DFT results

When Ni5Te4 (Pmm2) is calculated with r2SCAN, the E_f is -0.18 eV atom⁻¹. When BiS₂Tl (R3̄m) is calculated with r2SCAN, the E_f is -0.49 eV atom⁻¹. We ran r2SCAN on S₃Sc₃Se (Cm) and found that its E_f is -2.15 eV atom⁻¹. We ran HSE06 on CuAuInGaTe4 (I-4) and found that its E_f is -0.38 eV atom⁻¹. When Hf₂N₁₀Sc₇Ta (P2/m) is calculated with r2SCAN, the E_f is -2.09 eV atom⁻¹. When MgPb₃S₃Se (I4̄3m) is calculated with r2SCAN+rVV10, the E_f is -0.86 eV atom⁻¹. When Cu2GaAlSe4 (Pc) is calculated with r2SCAN, the E_f is -0.66 eV atom⁻¹. We ran r2SCAN on C₃₉Si₄₁ (P4̄) and found that its E_f is -0.25 eV atom⁻¹. We ran HSE06+D3 on O₄SeTe (Pbam) and found that its E_f is -0.81 eV atom⁻¹. When YAg3Te3 (R-3) is calculated with r2SCAN+rVV10, the E_f is -0.64 eV atom⁻¹. We ran r2SCAN on As₃LiO₈ (Cmmm) and found that its E_f is -1.34 eV atom⁻¹. When TlAgS (Pbca) is calculated with r2SCAN, the E_f is -0.27 eV atom⁻¹. Measurements on TlAgS (phase not stated) find a formation enthalpy of -73.3 kJ/mol (298 K, EMF). We ran PBEsol on Sc₃Tc₁₆ZnZr₄ (P3m1) and found that its E_f is -0.24 eV atom⁻¹. We ran r2SCAN on AgH₂InP₂Sr₂ (Pmna) and found that its E_f is -0.67 eV atom⁻¹. When Ag₂Al₂Ga (R3̄m) is calculated with r2SCAN, the E_f is 0.01 eV atom⁻¹. We ran PBEsol on C₃CaMo₂ (P6₃/mmc) and found that its E_f is 0.15 eV atom⁻¹.